Simulation summary

When SnPb<sub>2</sub>MgTe<sub>3</sub>S (Pm) is calculated with PET-MAD-S 1.6 (machine-learned potential), the lowest optical phonon at the zone centre (negative if imaginary) is 33.19 cm⁻¹.
We ran PBE+U on BaGd2O4 (Pnma) and found that its formation energy is -3.6 eV per atom.
We ran DFT (r2SCAN) on MgLuCu2 (Fm-3m) and found that its density of states within about 0.2 eV of the Fermi level is 0.609 states/eV per atom and its mean Fermi velocity is 5.887 10⁵ m/s.
We ran DFT (LDA) on Ga<sub>2</sub>BeTe<sub>4</sub> (I-4) (under biaxial strain of +2% in the (001) plane) (remark: doubtful: the result may have an error that comes from the set-up or the analysis) and found that its hole mass (harmonic mean over directions) is 0.256 m_e.
We ran r²SCAN+D3(BJ) on C<sub>7</sub>H<sub>8</sub>Se (P2<sub>1</sub>) and found that its volume is 11 Å³ per atom.
When HfAg<sub>2</sub>Cs<sub>2</sub>Se<sub>4</sub> (C222) is calculated with DFT (r2SCAN), the formation energy is -1.2 eV per atom.
When CeNi (Cmcm) is calculated with DFT-PBEsol, the volume is 19 Å³ per atom.
We ran DFT-PBEsol on PtCa<sub>2</sub>O<sub>4</sub> (Cmmm) and found that its volume is 14 Å³ per atom.
We ran DFT (r2SCAN) on Al5PAs4 (R-3m) (+1.2% uniaxial strain along [0001]) and found that its lattice constant a is 3.664 Å, its lattice constant c is 46.02 Å, its density is 4.336 g/cm³, its mean distance to the nearest neighbour is 2.597 Å, its shortest distance from As to its first shell of neighbours is 2.613 Å and its longest distance from As to its first shell of neighbours is 2.649 Å.
When Ni<sub>4</sub>Rh<sub>5</sub> (C2/m) is calculated with DFT-PBEsol, the density of states within about 0.2 eV of the Fermi level is 1.746 states/eV per atom and the largest spin moment on one atom is 0.383 μB.
We ran DFT-PBEsol on C<sub>16</sub>H<sub>30</sub>Si<sub>2</sub> (P-1) (pressure: 1 GPa) and found that its computed smallest direct gap is 3.608 eV.
When Pd<sub>2</sub>Si<sub>3</sub> (P-4c2) is calculated with DFT (r2SCAN), the volume is 15 Å³ per atom.
We ran DFT (LDA) on GeSnS<sub>2</sub>Te<sub>2</sub> (P-3m1) (keeping the HfSnS<sub>2</sub>Te<sub>2</sub> lattice) and found that its density of states within about 0.2 eV of the Fermi level is 0.395 states/eV per atom.
When InCdLiSe<sub>3</sub> (Cm) (under biaxial strain of +2% in the (010) plane) is calculated with PBEsol+D3(BJ), the mean electron effective mass is 0.14 electron masses.
We ran SCAN+rVV10 on Mo2VSe2Te4 (P3m1) (remark: doubtful: it includes the strain energy of another functional's geometry) and found that its formation energy is -0.4 eV per atom.
When InYOS<sub>2</sub> (P4/nmm) is calculated with DFT (r2SCAN), the elastic constant C33 is 146.9 GPa, the elastic constant C44 is 21.73 GPa, the Poisson's ratio (Hill average) is 0.309, the longitudinal speed of sound in a polycrystal is 5.231 km/s, the transverse speed of sound in a polycrystal is 2.748 km/s and the elastic Debye temperature is 341.1 K.